Simulation summary

compound; system; method; remark; result
α-cristobalite SiO2(101) surface with 4.9 single silanol groups per nm²; "I atom (bonded to Al; accepting an H bond from O; one of 3 alike) of intact adsorbed AlI3, 0.61 nm⁻² coverage"; HSE06 ΔSCF on r2SCAN+rVV10 geometries; its lab check passed, but had no case like this; BE(I 3d5/2) relative to E_vac of the surface prior to adsorption (single-line experimental calibration) 625.65 eV
p(2×2)-O/Ir(111) (0.25 ML, fcc hollow); I atom (bonded to 3 Ir of the surface) of reacted TiI4 (split into I3Ti (on Ir and O) and I (on Ir)), 0.98 nm⁻² coverage; RPBE ΔSCF on r2SCAN+rVV10 geometries; "its lab check passed, but had no case like this; other products may be lower"; I 3d5/2 binding energy (referenced to the Fermi level, calibrated to one measured line) 619.79 eV